Computed values

| Compound | Space group | Functional | Result |
|---|---|---|---|
| InZr₂Te₄ | C2/m | DFT (r2SCAN) | width of the clear window above the lowest plasmon 0.00 eV; width of the hyperbolic range of photon energy 0.22 eV; chroma C* 9; lightness L* 59.2; redness a* 9; yellowness b* 0.0 |
| TiOBr | Pmmn | DFT (r2SCAN) | width of the clear window above the lowest plasmon 0.31 eV; width of the hyperbolic range of photon energy 1.89 eV; chroma C* 40; lightness L* 59; redness a* 27; yellowness b* 30 |
| Sc₅Ti₃N₈ | R3̄m | DFT (r2SCAN) | width of the clear window above the lowest plasmon 0.00 eV; width of the hyperbolic range of photon energy 0.00 eV; chroma C* 18; lightness L* 49; redness a* -14; yellowness b* -10 |
| LaReN₃ | R3̄c | DFT (r2SCAN) | width of the clear window above the lowest plasmon 0.00 eV; width of the hyperbolic range of photon energy 0.00 eV; chroma C* 9; lightness L* 70; redness a* -5; yellowness b* -7 |
| MgAl₅O₈ | F4̄3m | DFT (r2SCAN) | width of the clear window above the lowest plasmon 0.00 eV; width of the hyperbolic range of photon energy 0.00 eV; chroma C* 38; lightness L* 28; redness a* 32; yellowness b* 21 |
| Cu3TiTe4 | P-43m | r²SCAN+rVV10 | width of the clear window above the lowest plasmon 0.00 eV; width of the hyperbolic range of photon energy 0.00 eV; chroma C* 10; lightness L* 70; redness a* -4; yellowness b* 9 |
| ScHf₂N₃ | C2/m | DFT (r2SCAN) | width of the clear window above the lowest plasmon 0.19 eV; width of the hyperbolic range of photon energy 0.00 eV; chroma C* 34; lightness L* 96; redness a* -12; yellowness b* 32 |
| MgTaN₂ | I4₁/amd | DFT (r2SCAN) | width of the clear window above the lowest plasmon 0.15 eV; width of the hyperbolic range of photon energy 1.25 eV; chroma C* 42; lightness L* 74; redness a* 16; yellowness b* 38 |
| Y₄P₃S | R3̄m | r²SCAN+rVV10 | width of the clear window above the lowest plasmon 0.37 eV; width of the hyperbolic range of photon energy 0.00 eV; chroma C* 7; lightness L* 60; redness a* -1; yellowness b* -6 |
| perovskite SrCrO₃ | - | DFT (r2SCAN) | width of the clear window above the lowest plasmon 0.02 eV; chroma C* 17; lightness L* 58; redness a* -16; yellowness b* 7; least plasma energy over polarisations 1.43 eV |
| Sc₂TiN₃ | P3̄m1 | DFT (r2SCAN) | width of the clear window above the lowest plasmon 0.00 eV; width of the hyperbolic range of photon energy 0.25 eV; chroma C* 4; lightness L* 52; redness a* -2; yellowness b* 3 |
| Y₄SbSe₃ | I4/mmm | DFT (r2SCAN) | width of the clear window above the lowest plasmon 0.00 eV; width of the hyperbolic range of photon energy 0.00 eV; chroma C* 20; lightness L* 44; redness a* 17; yellowness b* -11 |